First-principles data

Si–Br bond-breaking reaction of Si(SiH₃)₃–Br, a cluster model for Si following halogen-based etching, with HF₂⁻(aq), no further explicit waters, etchant at 1 mol/L, associative path
functional: PBE0-D3(BJ)/SMD//B3LYP-D4
remark: this method missed its lab check; no saddle was found, so a constrained structure stands in for it; with so few waters the separated reactants lie too high, so the etchant seems too reactive
ΔG_TS1 referenced to the separate reactants (Si–F bond making and H transfer, T = 25 °C): 31.1 kJ mol⁻¹
Gibbs energy at 25 °C of the second transition state, where the silicon–bromine bond breaks, referenced to infinitely separated reactants: -17.2 kJ mol⁻¹

aqueous H₂O₂ oxidation of Si–H in Si(SiH₃)₂F-H with F⁻ present, a cluster model of Si, nonconcerted oxidation, 3 additional explicit H₂O, 1 M preformed etchant complex
functional: LC-ωPBE-D3(BJ)/SMD//B3LYP-D4
remark: this method missed its lab check; no saddle was found, so a constrained structure stands in for it
ΔG_TS1 referenced to the separate reactants (Si–O bond making and H transfer, T = 25 °C): 30.1 kJ mol⁻¹

reaction GeH₃-OH + H2O (Ge–O cleavage, aq), associative pathway in pure water, 3 extra explicit H2O
functional: ωB97M-V/SMD//B3LYP-D4
remark: this method missed its lab check; in ωB97M-V/SMD it lies below a neighboring minimum, so is no barrier from that side
first transition-state Gibbs energy referenced to infinitely separated reactants (germanium–oxygen bond formation and 2 hydrogen transfers, 25 °C): 95.8 kJ mol⁻¹

aqueous-phase scission of the silicon–germanium bond in SiH(GeH₃)₂-GeH₃ (a molecular model for SiGe) by the NH₂O⁻ ion, associative attack at 1 molar etchant, with 3 more water molecules included explicitly
functional: ωB97M-V/SMD//B3LYP-D4
remark: this method missed its lab check; no saddle was found, so a constrained structure stands in for it
Gibbs energy of activation Δ‡G for TS1 measured from the isolated reactants (formation of the Si-O bond, 25 °C): 32.2 kJ mol⁻¹
Gibbs energy at 25 °C of the second transition state, where the silicon–germanium bond breaks, referenced to infinitely separated reactants: 31.6 kJ mol⁻¹

cleavage of the Si–O bond in Si(OH)₃-OH by aqueous H₃PO₄, 1 additional explicit water molecule(s), etchant 1 mol/L, associative pathway
functional: LC-ωPBE-D3(BJ)/SMD//B3LYP-D4
remark: this method missed its lab check; in ωB97M-V/SMD it lies below a neighboring minimum, so is no barrier from that side
ΔG_TS1 referenced to the separate reactants (Si–O bond making and H transfer, T = 25 °C): 46.9 kJ mol⁻¹

SiF₃-CH₂Cl cluster (modelling a low-k film, as deposited or after a plasma) undergoing Si-C bond cleavage by HF₂⁻ in water, associative attack at 1 molar etchant, with 3 more water molecules included explicitly
functional: r2SCAN-D4/SMD//B3LYP-D4
remark: this method missed its lab check; no saddle was found, so a constrained structure stands in for it
Gibbs energy of activation Δ‡G for TS1 measured from the isolated reactants (formation of the Si-F bond, 25 °C): 26.0 kJ mol⁻¹

aqueous cleavage of the Si-O bond of Si(OH)3-OC2H5 (a cluster model of deposited SiO2) by water (helped by H3PO4), associative attack at 1 molar etchant, with 3 more water molecules included explicitly
functional: ωB97M-V/C-PCM//B3LYP-D4
remark: this method missed its lab check; in ωB97M-V/SMD it lies below a neighboring minimum, so is no barrier from that side
ΔG_TS1 referenced to the separate reactants (Si–O bond making and H transfer, T = 25 °C): 59.5 kJ mol⁻¹
ΔG(separated reactants → Si-O cleavage TS3) at 25 °C: 66.6 kJ mol⁻¹

wet-etch reaction in which aqueous OH⁻ breaks the Si-Si bond of silicon modeled as a SiF₃-SiH₂SiH₃ cluster, associative attack at 1 molar etchant, with 3 more water molecules included explicitly
functional: PBE0-D3(BJ)/SMD//B3LYP-D4
remark: this method missed its lab check; no saddle was found, so a constrained structure stands in for it
Gibbs energy of activation Δ‡G for TS1 measured from the isolated reactants (formation of the Si-O bond, 25 °C): 47.4 kJ mol⁻¹

aqueous-phase scission of the silicon–oxygen bond in SiF₃-OSi(OH)₃ (a molecular model for SiO₂) by the HF₂⁻ ion, associative attack at 1 molar etchant, with 2 more water molecules included explicitly
functional: PBE0-D3(BJ)/SMD//B3LYP-D4
remark: this method missed its lab check; the vibrations don't confirm a saddle
Gibbs energy of activation Δ‡G for TS1 measured from the isolated reactants (formation of the Si-F bond, 25 °C): 9.3 kJ mol⁻¹